| Compound | Symmetry | Functional | Result |
|---|---|---|---|
| Ag1 Hg1 Pd2 | Fm-3m | LDA | average DOS within approximately ±0.2 eV of the Fermi level 0.264 states/eV per atom; avg. Fermi velocity v_F 8.210 10⁵ m/s |
| O6 Sr2 Ti1 W1 | C2/m | r²SCAN | average DOS within approximately ±0.2 eV of the Fermi level 0.286 states/eV per atom |